HSE06 hybrid DFT run on β-Ga2O3 in C2/m, Fe on Ga's site, charge -1, spin 2, on the Ga site with 6 O at a mean 2.00 Å, about Cs symmetry, nucleus: O with 3 Ga at 1.84 to 2.04 Å and 1 Fe at 2.10 Å, 2.1 Å from the atom with the most spin, mean of 3 alike finished: ¹⁷O A-tensor eigenvalue of smallest magnitude = -7.34 MHz, ¹⁷O principal hyperfine coupling constant (middle by magnitude) = -7.67 MHz, ¹⁷O A-tensor eigenvalue of largest magnitude = -12.8 MHz, core correction A1c to the ¹⁷O Fermi-contact hyperfine coupling = 0.92 MHz
HSE06 hybrid DFT run on hafnon (hafnium silicate), (Al_Si + La_Hf) complex, charge -1, spin 1/2, about C1 symmetry, nucleus: O with 1 Si at 1.64 Å and 2 Hf at 2.14 to 2.28 Å, 2.37 Å from the atom with the most spin finished: ¹⁷O A-tensor eigenvalue of smallest magnitude = -6.32 MHz, ¹⁷O principal hyperfine coupling constant (middle by magnitude) = -7.14 MHz, ¹⁷O A-tensor eigenvalue of largest magnitude = -86.0 MHz, core correction A1c to the ¹⁷O Fermi-contact hyperfine coupling = 22.0 MHz
HSE06 hybrid DFT run on α-quartz silica in P3₂21, no. 154, (Hf_Si + Sn_Si) complex, charge +1, spin 1/2, about C1 symmetry, nucleus: O with 1 Sn at 2.01 Å and 1 Hf at 2.28 Å, with the most spin finished: ¹⁷O A-tensor eigenvalue of smallest magnitude = 86.7 MHz, ¹⁷O principal hyperfine coupling constant (middle by magnitude) = 92.7 MHz, ¹⁷O A-tensor eigenvalue of largest magnitude = -312 MHz, core correction A1c to the ¹⁷O Fermi-contact hyperfine coupling = 116 MHz
HSE06 hybrid DFT run on ordered Hf₀.₅Zr₀.₅O₂ in Pc, no. 7, (Sr_Hf + W_Hf) complex, polar orthorhombic phase, Hf and Zr in alternate (001) planes, charge +1, spin 1/2, about C1 symmetry, nucleus: O with 1 O at 2.08 Å, 2 Zr at 2.20 to 2.33 Å and 2 Hf at 2.21 to 2.24 Å, 2.08 Å from the atom with the most spin (remark: this charge is never the stable one) finished: ¹⁷O A-tensor eigenvalue of smallest magnitude = -15.2 MHz, ¹⁷O principal hyperfine coupling constant (middle by magnitude) = -15.7 MHz, ¹⁷O A-tensor eigenvalue of largest magnitude = -191 MHz, core correction A1c to the ¹⁷O Fermi-contact hyperfine coupling = 50.1 MHz
HSE06 hybrid DFT run on BN in F-43m, O on N's site next to interstitial H, charge +1, spin 1/2, about C3v symmetry, nucleus: O with 1 H at 1.14 Å and 3 B at 1.58 Å, part of the defect, 1.14 Å from the atom with the most spin (remark: this charge is never the stable one) finished: ¹⁷O A-tensor eigenvalue of smallest magnitude = -138 MHz, ¹⁷O principal hyperfine coupling constant (middle by magnitude) = -138 MHz, ¹⁷O A-tensor eigenvalue of largest magnitude = -266 MHz, core correction A1c to the ¹⁷O Fermi-contact hyperfine coupling = 34.4 MHz
HSE06 hybrid DFT run on alpha-Al2O3 in R-3c, Si on Al's site next to Zn on Al's site, charge -1, spin 1/2, about C1 symmetry, nucleus: O with 1 Si at 1.74 Å and 3 Al at 1.88 to 2.09 Å, 1.74 Å from the atom with the most spin (remark: this charge is never the stable one) finished: ¹⁷O A-tensor eigenvalue of smallest magnitude = -91.6 MHz, ¹⁷O principal hyperfine coupling constant (middle by magnitude) = -92.0 MHz, ¹⁷O A-tensor eigenvalue of largest magnitude = -115 MHz, core correction A1c to the ¹⁷O Fermi-contact hyperfine coupling = 4.16 MHz
HSE06 hybrid DFT run on monoclinic InGaZnO₄ (IGZO) in P2/m, no. 10, V_O, Ga and Zn ordered in rows, charge +1, spin 1/2, on the O site with 3 In and 1 Zn at a mean 2.12 Å, about Cs symmetry, nucleus: O with 2 Ga at 1.90 Å and 1 Zn at 1.94 Å, 3.21 Å from the atom with the most spin (remark: this charge is never the stable one) finished: ¹⁷O A-tensor eigenvalue of smallest magnitude = -21.5 MHz, ¹⁷O principal hyperfine coupling constant (middle by magnitude) = -21.6 MHz, ¹⁷O A-tensor eigenvalue of largest magnitude = -31.0 MHz, core correction A1c to the ¹⁷O Fermi-contact hyperfine coupling = 2.08 MHz
HSE06 hybrid DFT run on B4 zinc oxide, Ir_Zn, charge 0, spin 3/2, about C3v symmetry, nucleus: O with 3 Zn at 1.96 to 1.97 Å and 1 Ir at 2.15 Å, 2.15 Å from the atom with the most spin, mean of 3 alike finished: ¹⁷O A-tensor eigenvalue of smallest magnitude = -18.2 MHz, ¹⁷O principal hyperfine coupling constant (middle by magnitude) = -18.3 MHz, ¹⁷O A-tensor eigenvalue of largest magnitude = -29.2 MHz, core correction A1c to the ¹⁷O Fermi-contact hyperfine coupling = 5.83 MHz
HSE06 hybrid DFT run on m-hafnium oxide, (Ti_Hf + Oᵢ) complex, charge -1, spin 1/2, about C1 symmetry, nucleus: O with 1 O at 2.03 Å and 3 Hf at 2.08 to 2.22 Å, 2.03 Å from the atom with the most spin (remark: this charge is never the stable one) finished: ¹⁷O A-tensor eigenvalue of smallest magnitude = 12.6 MHz, ¹⁷O principal hyperfine coupling constant (middle by magnitude) = 13.3 MHz, ¹⁷O A-tensor eigenvalue of largest magnitude = -183 MHz, core correction A1c to the ¹⁷O Fermi-contact hyperfine coupling = 56.8 MHz
HSE06 hybrid DFT run on monoclinic ZrO2 in P21/c, Ca on Zr's site next to Ta on Zr's site, charge -2, spin 1/2, about C1 symmetry, nucleus: O with 1 Zr at 1.98 Å, 1 Ta at 2.00 Å and 1 Ca at 2.35 Å, 2.0 Å from the atom with the most spin finished: ¹⁷O A-tensor eigenvalue of smallest magnitude = 1.76 MHz, ¹⁷O principal hyperfine coupling constant (middle by magnitude) = 7.98 MHz, ¹⁷O A-tensor eigenvalue of largest magnitude = 9.31 MHz, core correction A1c to the ¹⁷O Fermi-contact hyperfine coupling = -0.53 MHz
HSE06 hybrid DFT run on rutile germanium dioxide, W_Ge, charge +1, spin 1/2, about D2h symmetry, nucleus: O with 1 W at 1.92 Å and 2 Ge at 1.92 Å, 1.92 Å from the atom with the most spin, mean of 2 alike finished: ¹⁷O A-tensor eigenvalue of smallest magnitude = 0.22 MHz, ¹⁷O principal hyperfine coupling constant (middle by magnitude) = 1.95 MHz, ¹⁷O A-tensor eigenvalue of largest magnitude = 4.75 MHz, core correction A1c to the ¹⁷O Fermi-contact hyperfine coupling = -1.70 MHz
HSE06 hybrid DFT run on bixbyite indium oxide, (C_O + Sn_In) complex, charge 0, spin 1/2, on the In site with 6 O at a mean 2.18 Å, about C1 symmetry, nucleus: O with 1 Sn at 2.16 Å and 3 In at 2.16 to 2.29 Å, 2.88 Å from the atom with the most spin finished: ¹⁷O A-tensor eigenvalue of smallest magnitude = -17.8 MHz, ¹⁷O principal hyperfine coupling constant (middle by magnitude) = -18.6 MHz, ¹⁷O A-tensor eigenvalue of largest magnitude = -45.2 MHz, core correction A1c to the ¹⁷O Fermi-contact hyperfine coupling = 6.92 MHz
HSE06 hybrid DFT run on rutile SnO2 in P42/mnm, Ru on Sn's site, charge 0, spin 1, about D2h symmetry, nucleus: O with 1 Ru at 1.99 Å and 2 Sn at 2.10 Å, 1.99 Å from the atom with the most spin, mean of 2 alike finished: ¹⁷O A-tensor eigenvalue of smallest magnitude = 1.14 MHz, ¹⁷O principal hyperfine coupling constant (middle by magnitude) = 6.84 MHz, ¹⁷O A-tensor eigenvalue of largest magnitude = -10.6 MHz, core correction A1c to the ¹⁷O Fermi-contact hyperfine coupling = 4.93 MHz
HSE06 hybrid DFT run on B1 magnesium oxide, (B_Mg + Hᵢ) complex, charge +1, spin 1/2, about Cs symmetry, nucleus: O with 1 B at 1.47 Å and 4 Mg at 2.12 to 2.24 Å, 1.47 Å from the atom with the most spin (remark: this charge is never the stable one) finished: ¹⁷O A-tensor eigenvalue of smallest magnitude = -12.8 MHz, ¹⁷O principal hyperfine coupling constant (middle by magnitude) = -12.9 MHz, ¹⁷O A-tensor eigenvalue of largest magnitude = -28.7 MHz, core correction A1c to the ¹⁷O Fermi-contact hyperfine coupling = 3.20 MHz
HSE06 hybrid DFT run on cubic Y2O3 in Ia-3, Bi on Y's site, charge -3, spin 1/2, on the Y site with 6 O at a mean 2.28 Å, about C1 symmetry, nucleus: O with 3 Y at 2.13 to 2.25 Å, 2.85 Å from the atom with the most spin (remark: this charge is never the stable one) finished: ¹⁷O A-tensor eigenvalue of smallest magnitude = -38.1 MHz, ¹⁷O principal hyperfine coupling constant (middle by magnitude) = -38.5 MHz, ¹⁷O A-tensor eigenvalue of largest magnitude = -69.0 MHz, core correction A1c to the ¹⁷O Fermi-contact hyperfine coupling = 8.02 MHz
HSE06 hybrid DFT run on tetragonal ZrSiO₄ (zirconium silicate) in I4₁/amd, no. 141, Al_Si, charge +1, spin 1, about C2 symmetry, nucleus: O with 1 Si at 1.63 Å and 2 Zr at 2.15 to 2.28 Å, 2.78 Å from the atom with the most spin, mean of 2 alike (remark: a lower, rearranged state exists) finished: ¹⁷O A-tensor eigenvalue of smallest magnitude = 0.50 MHz, ¹⁷O principal hyperfine coupling constant (middle by magnitude) = 0.55 MHz, ¹⁷O A-tensor eigenvalue of largest magnitude = -6.40 MHz, core correction A1c to the ¹⁷O Fermi-contact hyperfine coupling = 1.79 MHz